With TASK on r2SCAN geometries, we obtain for diamond (space group Fd-3m) doped with 0.781 at.% substitutional boron on carbon sites (1.4×10²¹ atoms/cm³) (periodic dopants in the neutral charge state, lattice vectors of the r2SCAN-relaxed undoped host, spin-orbit effects omitted) (remark: not checked against measurements) a scattering potential of the dopant for valence band holes (product of cell volume and r.m.s. matrix element, wave vector change 0.76 Å⁻¹, 0.51 eV from the band edge) of 21 eV Å³.